DFT results

HfRe (space group Pm3̄m, #221) by SevenNet-0 (machine-learned potential) => longitudinal speed of sound in a polycrystal 3.859 km/s, transverse speed of sound in a polycrystal 1.503 km/s, elastic Debye temperature 194.7 K
KSrHgAs (space group F4̄3m, #216) by PET-MAD-S 1.6 (machine-learned potential) => longitudinal speed of sound in a polycrystal 3.081 km/s, transverse speed of sound in a polycrystal 1.723 km/s, elastic Debye temperature 184.3 K
GaAlB₂N₄ (space group Pm, #6) by PBEsol => longitudinal speed of sound in a polycrystal 10.61 km/s, transverse speed of sound in a polycrystal 6.277 km/s, elastic Debye temperature 1027 K
InGaBSb₃ (space group Cc, #9) by PBEsol => longitudinal speed of sound in a polycrystal 4.263 km/s, transverse speed of sound in a polycrystal 2.462 km/s, elastic Debye temperature 274.8 K
CaC₂N₂SeS (space group P1̄, #2) by PBEsol (remark: doubtful: it relaxed to a cell whose proportions differ from the given one's by over 8%) => longitudinal speed of sound in a polycrystal 4.316 km/s, transverse speed of sound in a polycrystal 2.436 km/s, elastic Debye temperature 310.5 K
BaZn₄La (space group F4̄3m, #216) by PET-OMat-S (machine-learned potential) => longitudinal speed of sound in a polycrystal 3.050 km/s, transverse speed of sound in a polycrystal 1.570 km/s, elastic Debye temperature 183.7 K
PoAlGaS4 (space group I-4) by optB88-vdW => longitudinal speed of sound in a polycrystal 3.682 km/s, transverse speed of sound in a polycrystal 2.280 km/s, elastic Debye temperature 259.7 K
Pd₃Pt₅Ag (space group Imm2, #44) by PBEsol => longitudinal speed of sound in a polycrystal 4.405 km/s, transverse speed of sound in a polycrystal 2.047 km/s, elastic Debye temperature 278.4 K
SrCaMg4P2As2 (space group Cm) by PBEsol => longitudinal speed of sound in a polycrystal 5.838 km/s, transverse speed of sound in a polycrystal 3.545 km/s, elastic Debye temperature 411.0 K
Al4P3As (space group Amm2) by PBEsol => longitudinal speed of sound in a polycrystal 7.226 km/s, transverse speed of sound in a polycrystal 4.031 km/s, elastic Debye temperature 483.9 K
BaSrSi (space group F4̄3m, #216) by PBEsol => longitudinal speed of sound in a polycrystal 3.402 km/s, transverse speed of sound in a polycrystal 1.839 km/s, elastic Debye temperature 181.1 K
pseudocubic Si3P4 (space group P-43m) by MACE-MPA-0+D3(BJ) (machine-learned potential) => longitudinal speed of sound in a polycrystal 7.371 km/s, transverse speed of sound in a polycrystal 3.930 km/s, elastic Debye temperature 497.1 K
TiMnMo (space group Imma, #74) by PBEsol => longitudinal speed of sound in a polycrystal 6.014 km/s, transverse speed of sound in a polycrystal 2.705 km/s, elastic Debye temperature 373.8 K
MgPt6Cu (space group Fm-3m) by PET-OMAD-S (machine-learned potential) => longitudinal speed of sound in a polycrystal 4.176 km/s, transverse speed of sound in a polycrystal 2.095 km/s, elastic Debye temperature 286.6 K
Bi₂In₂SO₅ (space group P1, #1) by PBEsol => longitudinal speed of sound in a polycrystal 4.025 km/s, transverse speed of sound in a polycrystal 1.966 km/s, elastic Debye temperature 259.4 K
MgSnF6 (space group Fm-3m) by PET-MAD-S 1.6 (machine-learned potential) => longitudinal speed of sound in a polycrystal 6.212 km/s, transverse speed of sound in a polycrystal 3.401 km/s, elastic Debye temperature 454.8 K